zirconium molybdenum nitride (ZrMoN2) [P-3m1] by r2SCAN → volume 11.1 Å³ per atom
potassium mercury oxide (K2HgO2) [I4/mmm], (110) biaxial strain, ε = -3% by HSE06@PBE → theoretical smallest direct gap 3.855 eV
yttrium zirconium sulfide (YZrS2) [R-3m], pressurized to 6 GPa by LDA → density of states within about 0.2 eV of the Fermi level 0.446 states/eV per atom, mean Fermi velocity 7.733 10⁵ m/s
Ge1 S4 Y2 [I-4m2], under uniaxial strain of +0.75% in the [001] direction by MACE-MPA-0 (machine-learned potential) → energy relative to the unstrained cell 0.507 meV/atom, uniaxial stress, positive in tension 0.892 GPa
Mo2 S5 Se3 W2, 2D form, uniaxially strained in-plane by +1.2%, normal to a shortest lattice vector by GFN1-xTB (tight binding) → mean electron mass 0.52 electron masses
C8 Si7 Sn1 [R3m] by PBE → energy of formation -0.06 eV per atom
PtCu3Al8 intermetallic [C222] by PET-OMat-S (machine-learned potential) → shear modulus (Hill average) 20.77 GPa, Young's modulus (Hill average) 58.35 GPa, Poisson's ratio (Hill average) 0.405, longitudinal speed of sound in a polycrystal 4.892 km/s, transverse speed of sound in a polycrystal 1.957 km/s, elastic Debye temperature 265.6 K
lead cadmium oxide (PbCdO2) [Cm], lattice fixed to that of SnCdO2 by HSE06@PBE → theoretical band gap 1.97 eV
Heusler TiFe2Sn [Fm-3m], -2.4% biaxial strain in the (001) plane by vdW-DF-cx (remark: doubtful: the pseudopotential, basis or grid may have caused an error; without LO-TO splitting) → top optical phonon 293 cm⁻¹
N2 Nb1 S1 Y1 [P-6m2], uniaxial ε_[0001] = +1%, ε⊥ = 0 by MACE-MPA-0 (machine-learned potential) → lowest optical phonon at the zone centre (negative if imaginary) 56.56 cm⁻¹
Cl2 Mo1 P2 W1 [P-6m2] by rSCAN → density of states within about 0.2 eV of the Fermi level 0.633 states/eV per atom
tsumoite (BiTe), (0001) biaxial strain, ε = +1.6% by PET-MAD-S 1.6+D3(BJ) (machine-learned potential) → energy relative to the unstrained cell 2.557 meV/atom, mean in-plane stress, positive in tension 0.703 GPa
Fe3RhN [Pm-3m], +1.6% biaxial strain in the (111) plane by LDA → lattice constant a 3.736 Å, density 9.062 g/cm³, mean distance to the nearest neighbour 2.018 Å, shortest distance from Rh to its first shell of neighbours 2.616 Å, longest distance from Rh to its first shell of neighbours 2.667 Å, strain normal to the (111) plane -1.364 %
As1 In2 P1 [P-4m2] by GW (G0W0@PBE) → theoretical smallest direct gap 0.585 eV
Co2Cu3 [R-3m] by SevenNet-l3i5 (machine-learned potential) → shear modulus (Hill average) 47.96 GPa, Young's modulus (Hill average) 132.4 GPa, elastic constant C11 267.1 GPa, elastic constant C12 149.8 GPa, elastic constant C13 126.3 GPa, elastic constant C33 319.5 GPa
Cu2AuAl intermetallic [Fm-3m] by EAM (force field) → lowest optical phonon at the zone centre (negative if imaginary) 145.1 cm⁻¹